Ce2Al7Sb10 (P-4m2) by DFT-PBE -> magnetic moment 0.00 μB/atom
AcSeF (P4/nmm) by r2SCAN+rVV10 -> average volume per atom 22.4 Å^3/atom
BaNi2Ge2O8 (P-1) by DFT-r2SCAN -> formation energy from the elements -1.75 eV atom⁻¹
In2Po2Te (Imm2) by a fit to the RPA's screening (on r2SCAN's bands) -> inverse screening radius 1.11 Å⁻¹
Ni2As (Cmc21) by DFT-r2SCAN -> shear modulus of elasticity 57 GPa, Young's modulus E 154 GPa
SrCd2I6 (P-3m1) by HSE06+D3 -> theoretical min. direct gap 3.54 eV, mass per unit volume 5.42 g/cm^3, ΔE vs. competing phases 32 meV/atom
NaAl2F7 (Pmmn) by r2SCAN+rVV10 -> average volume per atom 11.7 Å^3/atom
FeSbO4 (I41md), double counting: following, kelvin: 600 by PBEsol+DMFT at 600 K -> magnetic-ion contribution to the states at the poorer edge of the DMFT gap (0 if there is no gap or a wide band sets it) 0.0 %
LiCuSc2S4 (P2/m) by DFT-r2SCAN -> magnetic moment 0.00 μB/atom
BiVO4 (I4/mcm) by DFT-PBE -> formation energy from the elements -1.85 eV atom⁻¹
MgNi11H6 (P-3m1) by DFT-PBE -> formation energy from the elements -0.05 eV atom⁻¹
LiMnO2 (Pmmn) by DFT-r2SCAN -> K_0 117 GPa